| formula | space group | case | functional | remark | substitution energy [eV] |
|---|---|---|---|---|---|
| LiTi3S6 | P-3m1 | Hf substituting for Ti (site 2 of 2), 1 in 9 | PET-OMat-S (machine-learned potential) | doubtful: it includes the strain energy of another functional's geometry | -0.76 |
| Bi1 O3 Ru1 | R3c | magnesium substituting for bismuth, 1/6 substitution | PET-OMAD-S (machine-learned potential) | - | -2.59 |
| 2H-SiC | - | germanium substituting for carbon, 1/18 substitution | PBE+D3(BJ) | doubtful: it includes the strain energy of another functional's geometry | 4.44 |
| C2 Ge1 Si3 | P2$_1$ | phosphorus substituting for germanium, 1/4 substitution | PET-OMat-S (machine-learned potential) | - | -0.61 |
| Cu2 Ge1 Te4 Zn1 | I$\bar{4}$ | gold substituting for zinc, 1/5 substitution | r2SCAN | doubtful | 0.99 |
| Mo1 Se2 Te2 W1 | P3m1 | iodine substituting for selenium (next to 3 W), 1/8 substitution | PET-OMAD-S+D3(BJ) (machine-learned potential) | - | 0.98 |
| N5 Ti4 Zr1 | C2/m | lead substituting for titanium (site 2 of 2), 1/12 substitution | LDA | doubtful: it includes the strain energy of another functional's geometry | 8.99 |
| zincblende InAs | F$\bar{4}$3m | zinc substituting for indium, 1/16 substitution | SevenNet-0 (machine-learned potential) | - | -0.16 |
| Ag2 Li3 Mg3 | Amm2 | cadmium substituting for lithium (site 1 of 2), 1/12 substitution | PET-OMat-S (machine-learned potential) | - | -0.19 |
| Al3 Ga2 Sb5 | C2 | cadmium substituting for gallium, 1/6 substitution | PBEsol | doubtful | 0.63 |
| Mo2 N5 Ta1 W2 | P$\bar{6}$m2 | vanadium substituting for tungsten, 1/8 substitution | MACE-MPA-0 (machine-learned potential) | - | -1.44 |
| Ag2 Nb4 O11 | R3c | nitrogen substituting for oxygen (site 5 of 5), 1/22 substitution | MACE-MPA-0+D3(BJ) (machine-learned potential) | - | 4.14 |
| Ge2SiN4 | Pm | In substituting for Ge (site 3 of 4), 1 in 12 | PBEsol+D3 | doubtful: it includes the strain energy of another functional's geometry | 2.60 |
| Si2 Sn1 | Cm | gallium substituting for tin (site 3 of 4), 1/12 substitution | r2SCAN | - | -0.24 |
| Pb1 Si11 | P3m1 | boron substituting for silicon (site 5 of 11), 1/44 substitution | PBEsol | - | 0.52 |
| wurtzite AlN | P63mc | Ge substituting for N, under +2.4% of biaxial strain in the (0001) plane, 1 in 24 | SevenNet-l3i5+D3(BJ) (machine-learned potential) | - | 7.30 |